First-principles data

- cadmoselite (cadmium selenide), (101̄0) slab, 11.2 Å slab: PET-OMat-S+D3(BJ) (machine-learned potential) surface energy σ 0.41 J/m²
- Zn₂Ga₃Al₆ in R3̄m, #166, neutral Ga vacancy defect (site 1 of 2), 44-atom supercell: vdW-DF2 electronic density of states near the Fermi level (within about 0.4 eV) 0.365 states/eV per atom
- Ta₂Nb₂Ru in I4/mmm, #139, (101) slab, 9.4 Å slab: AM05 (remark: doubtful: it includes the strain energy of another functional's geometry) surface energy σ 3.19 J/m²
- Cs₂Li₂TiO₄ in P1̄, #2: DD-r²SCANH theoretical width of the largest electronic gap close to EF 7.227 eV, theoretical electronic gap between occupied and empty levels 7.227 eV
- BaMo2F8 in Immm, (010) surface, 8.3 Å film: DFT-PBEsol (remark: not the ground state) electron affinity (EA) 3.83 eV
- BaOsF₆ in R3̄, #148, (112̄0) slab, 3.7 Å slab: DFT-PBEsol electron affinity (EA) 4.79 eV
- BeHg5Te6 in Cm, (010) surface, 13.5 Å film: DFT-HSE06 theoretical band-gap energy 1.23 eV
- KNa2YBr5Cl in P1: DFT-HSE06 avg. distance from Br to its 4 NNs 3.041 angstrom
- Zr₃TiSe₈ in P3̄m1, #164: DFT (LDA) (remark: doubtful: it includes the strain energy of another functional's geometry) formation energy per atom -1.26 eV per atom
- NbVO₅ in P4/nmm, #129: DFT-HSE06 theoretical width of the largest electronic gap close to EF 3.048 eV, theoretical electronic gap between occupied and empty levels 3.048 eV
- Fe₂NiAs in I4̄, #82: optB88-vdW electronic density of states near the Fermi level (within about 0.4 eV) 0.834 states/eV per atom, spin polarization near EF -33.98 %, maximum atom-resolved spin moment 2.342 μ_B
- AgCuF₆ in R3̄, #148, substitutional Au impurity at the Cu site, 1 out of 4: mTASK theoretical electronic gap between occupied and empty levels 0.000 eV
- Pb₄S₂SeTe in P1̄, #2, substitutional I impurity at the Te site, 1 out of 4: DFT-HSE06 (remark: doubtful: it includes the strain energy of another functional's geometry) substitution energy E_sub 0.30 eV
- CaCu₂Si in R3̄m, #166: DFT-PBEsol electronic density of states near the Fermi level (within about 0.2 eV) 0.341 states/eV per atom, average electron speed at the Fermi level 6.871 10⁵ m/s, G_VRH 39.14 GPa, VRH-averaged elastic modulus E 99.62 GPa, single-crystal elastic constant C11 197.6 GPa, single-crystal elastic constant C12 57.34 GPa
- TaVRuAl in F4̄3m, #216: PBEsol+SOC electronic density of states near the Fermi level (within about 0.2 eV) 0.360 states/eV per atom, maximum atom-resolved spin moment 2.082 μ_B, magnitude of the largest atomic orbital magnetic moment 0.052 μ_B
- Pd₂NiTe₆ in P3̄1m, #162, (101̄0) slab, 6.0 Å slab: DFT-HSE06 (remark: doubtful: it includes the strain energy of another functional's geometry) surface energy σ 0.56 J/m²
- Nb₂W₂S₅Te₃ in Pm, #6, substitutional Ta impurity at the Nb site (4-fold site), 1 out of 4: r²SCAN+D3(BJ) electronic density of states near the Fermi level (within about 0.4 eV) 0.375 states/eV per atom
- Mg3IrAu2 in P4/mmm, (110) surface, 11.0 Å film: MS0 (remark: doubtful: it includes the strain energy of another functional's geometry) surface energy σ 1.37 J/m²
- CoTi₂Se₄, (110)-oriented film, ≈10 Å thick, Se → S substitution at the outermost Se sites: PBEsol+DMFT maximum long-time d-shell magnetic moment in the paramagnetic phase 1.256 μ_B, largest instantaneous d-electron local moment 1.679 μ_B
- Sc₃RhAl₃Si₂ in P6̄2m, #189, substitutional Cd impurity at the Al site, 1 out of 9: DFT-r2SCAN electronic density of states near the Fermi level (within about 0.4 eV) 0.309 states/eV per atom
- SnPtO4 in Cmmm, (010) surface, 6.6 Å film: DFT-HSE06 theoretical lowest direct bandgap 1.303 eV
- ilmenite-type ZnGeO3 in R-3, Nb substituting for Ge, 1 in 8: DFT (LDA) (remark: doubtful: the moment doesn't fit the electron count, so bands are partly filled on this k-mesh) net spin magnetisation per cell 0.882 μ_B, maximum atom-resolved spin moment 0.494 μ_B
- Hf₃Ru₂NiGa₂Al in Amm2, #38: DFT-r2SCAN electronic density of states near the Fermi level (within about 0.4 eV) 0.522 states/eV per atom
- SbSeCl in P2₁/m, #11, neutral Se on the Sb site, 24-atom supercell: rVV10 (remark: doubtful: the moment doesn't fit the electron count, so bands are partly filled on this k-mesh) net spin magnetisation per cell 0.715 μ_B, maximum atom-resolved spin moment 0.177 μ_B
- CoPd in P-6m2: DFT-HSE06 maximum atom-resolved spin moment 2.359 μ_B; vs observed: CoPd (phase not stated): ordered moment 2 μB (for Co, neutron diffraction)
- Co₂Ni in I4/mmm, #139: DFT-r2SCAN formation energy per atom -0.01 eV per atom
- Mg₂Pd₄AuBi in R3̄m, #166, neutral Mg on the Bi site, 32-atom supercell: vdW-DF3-opt2 electronic density of states near the Fermi level (within about 0.4 eV) 0.416 states/eV per atom
- LaSnSe in I4/mmm, (100) surface, 6.3 Å film: DFT-HSE06 theoretical band-gap energy 0.00 eV
- PdGa4Al in I4/mcm: DFT-r2SCAN unit-cell parameter a 6.391 angstrom, lattice parameter c 9.909 angstrom
- Ta3WS7Se in Cm, Cl substituting for S (site 2 of 7), 1 in 21: HSE06+D3(BJ) electronic density of states near the Fermi level (within about 0.4 eV) 0.390 states/eV per atom
- Pd₈In in I4/mmm, #139, (110) slab, 5.9 Å slab: DFT (LDA) (remark: doubtful: it includes the strain energy of another functional's geometry) surface energy σ 2.21 J/m²
- Pd₂Ni in C2/m, #12: DFT (LDA) electronic density of states near the Fermi level (within about 0.2 eV) 1.677 states/eV per atom, spin polarization near EF -61.72 %, maximum atom-resolved spin moment 0.833 μ_B